Simulation summary

DFT (PBE) gives HgZnSTe (space group Pmm2) a lowest zone-center optical phonon frequency (negative if imaginary) of 30.02 1/cm. DFT (PBEsol) gives ordered Cd0.5Zn0.5Te (space group R3m) a lowest zone-center optical phonon frequency (negative if imaginary) of 33.50 1/cm. DFT (PBEsol) predicts that HfO2 (space group Pca21) (-0.8% uniaxial strain along [010]) has a lowest zone-center optical phonon frequency (negative if imaginary) of 125.2 1/cm, a mean clamped-ion dielectric constant of 5.075 and a static refractive index n(0) averaged over directions of 2.253. In the lab, unstrained HfO2 (phase not stated) shows an electronic permittivity of 4 (from refractive index squared) and a refractive index of 1.95 (infrared). DFT (PBE) predicts that CaTiO3 (space group P4mm) has a lowest zone-center optical phonon frequency (negative if imaginary) of 136.2 1/cm. DFT (PBEsol) gives pyrite-type RuS2 (space group Pa-3) (at 3 GPa) a lowest zone-center optical phonon frequency (negative if imaginary) of 182.2 1/cm. PBE+D3(BJ) predicts that ordered Mg0.5Zn0.5Cl2 (space group P2/m) has a lowest zone-center optical phonon frequency (negative if imaginary) of 81.54 1/cm, a mean clamped-ion dielectric constant of 3.226 and a static refractive index n(0) averaged over directions of 1.796. PET-OMat-S (machine-learned potential) predicts that the Cu-Ag-Sn compound Cu2AgSn (space group Fm-3m) has a lowest zone-center optical phonon frequency (negative if imaginary) of 112.0 1/cm. r2SCAN meta-GGA predicts that ordered ZnSe0.5Te0.5 (space group P3m1) has a lowest zone-center optical phonon frequency (negative if imaginary) of 47.71 1/cm.